Calculated properties

[r2SCAN+rVV10 on r2SCAN geometries] initially bare Si(100), with buckled dimers (p(2×2)), then modified (added Cl: 1.7 per nm²), recoil ejection of SiCl from the surface, kick along the outward normal to the group SiCl as a whole, which has 3 Si-Si bonds to the surface and whose Si lies 1.93 Å below the highest atom, 1.18 nm² cell at 0 K (remark: the same calculation in r2SCAN missed its lab check on differences between elements' cohesive energies): frozen-geometry removal energy E_rem of neutral SiCl = 6.24 eV